DFT results

- CaZn2Al2 (space group P4/mmm): optPBE-vdW calculated band gap 0.00 eV
- CuNbO$_{3}$ (space group #12), -1.5% biaxial strain in the (100) plane: r²SCAN longest distance from O to its first shell of neighbours 2.047 Å, strain normal to the (100) plane 0.544 %
- LaPd2Sb (space group R-3m): HSE (remark: without LO-TO splitting) highest zone-center phonon 165 cm-1
- ordered GaTe$_{0.5}$Se$_{0.5}$ (space group #187): HSE06+D3 (remark: without LO-TO splitting) highest zone-center phonon 300 cm-1
- MgHg2ZnTe4 (space group Pmm2), on the lattice of CdHg2ZnTe4: r²SCAN (remark: without LO-TO splitting) highest zone-center phonon 245 cm-1
- Ga$_{2}$NP (space group #160), -3% biaxial strain in the (0001) plane: r²SCAN lattice constant a 3.418 Å, lattice constant c 35.28 Å, density 5.146 g/cm³, mean distance to the nearest neighbour 2.065 Å, shortest distance from P to its first shell of neighbours 2.224 Å, longest distance from P to its first shell of neighbours 2.348 Å
- rock-salt ZrN (space group Fm-3m), -1.6% biaxial strain in the (111) plane: r²SCAN density of states within about 0.2 eV of the Fermi level 0.315 states/eV per atom, mean Fermi velocity 10.38 10⁵ m/s, mean in-plane stress, positive in tension -7.315 GPa
- CdScSe2 (space group R-3m): GGA-PBEsol elastic Debye temperature 264.3 K
- RbGaGeBr2Cl4 (space group C2): r²SCAN volume 31.8 Å³/atom
- MnRuZn4 (space group P4/mmm): HSEsol (remark: doubtful: it relaxed to a cell whose proportions differ from the given one's by over 8%) density of states within about 0.2 eV of the Fermi level 0.309 states/eV per atom, spin polarisation near the Fermi level -23.38 %, largest spin moment on one atom 4.338 μB
- In5GaN4As2 (space group P1): r²SCAN calculated band gap 0.00 eV
- K4OBrI (space group I4mm, #107): HSE calculated smallest direct gap 2.342 eV